Calculated properties

Calculations on the (101) facet of U<sub>2</sub>O<sub>2</sub>Te [No. 139] (film thickness 11.1 Å) with DFT (PBEsol) (remark: doubtful) yield a density of states within about 0.2 eV of the Fermi energy of 1.935 states/eV per atom and a spin polarisation of the electronic states near the Fermi level of 95.92 %.
With DFT (PBEsol), we obtain for Cs<sub>2</sub>N<sub>3</sub>Cl [No. 127] a formation energy per atom of -0.83 eV/atom.